crystal; method; remark; result
one O atom on free-standing graphene with a divacancy whose 4 rim atoms each carry one H; RPBE-D3(0) on r²SCAN+rVV10 geometries; "r2SCAN+rVV10 missed the one such barrier measured; a trap on the path costs more to leave; only between two bound sites, not for getting free; partly strain, at r2SCAN+rVV10's lattice constant"; barrier to pass through the sheet from where it lands 0.85 eV
one Cs atom on free-standing monolayer 1T-HfS2 with one S vacancy in the upper face; r²SCAN+rVV10; "not checked against measurements; may not be converged"; "barrier to pass through the sheet from where it lands (from above) 6.29 eV; barrier to pass through the sheet from where it lands (from below) 6.13 eV"
one strontium atom on an unsupported 1H-WS2 monolayer with two neighbouring sulfur vacancies on the upper side; r²SCAN+rVV10; not checked against measurements; "barrier to pass through the sheet from where it lands (from above) 9.01 eV; barrier to pass through the sheet from where it lands (from below) 9.27 eV"
lone sodium (Na) atom on free-standing pristine monolayer 1H-WSe2, lattice stretched 6% in both in-plane directions; HSE06+rVV10 on r²SCAN+rVV10 geometries; not checked against measurements; barrier to pass through the sheet from where it lands 2.60 eV
one Cd atom on free-standing monolayer 1H-MoSe2 with a vacancy of one Mo and three of its Se neighbours (cut from the upper face); HSE06+rVV10 on r²SCAN+rVV10 geometries; "not checked against measurements; leaving the opening costs more"; barrier to pass through the sheet from where it lands (from above) 0.24 eV
one P atom on free-standing single-layer 1H-MoS2 with an opposite-face S divacancy of minimal separation; RPBE-D3(0) on r²SCAN+rVV10 geometries; "r2SCAN+rVV10 missed the one such barrier measured; bonds of the sheet break open; only between two bound sites, not for getting free; leaving the opening costs more; partly strain, at r2SCAN+rVV10's lattice constant"; barrier to pass through the sheet from where it lands 2.14 eV
one Cl guest atom on free-standing monolayer h-BN containing a four-atom pore (one N site and its three neighbours) whose 6 rim atoms each bear one H; r²SCAN+rVV10; "r2SCAN+rVV10 missed the one such barrier measured; the atom probably desorbs more easily than it passes"; barrier to pass through the sheet from where it lands 1.25 eV
single Cd atom on suspended single-layer 1T-SnS2 with one V_S in the top face; rev-vdW-DF2 on r²SCAN+rVV10 geometries; "not checked against measurements; may not be converged; a trap on the path costs more to leave; from below, a trap on the path costs more to leave"; "barrier to pass through the sheet from where it lands (from above) 0.85 eV; barrier to pass through the sheet from where it lands (from below) 0.68 eV"